First-principles data

monoclinic PbY2Si2S8 (Cc)
functional: r2SCAN meta-GGA
formation energy relative to the convex hull: 0.0 meV atom⁻¹
cohesive energy per atom: 4.79 eV atom⁻¹
calculated density: 3.89 g/cm3
heat of formation with spin-orbit effects included: -1.383 eV atom⁻¹
experiment: PbY2Si2S8 (R-3c): density = 3.944 g/cm³ (from X-ray cell)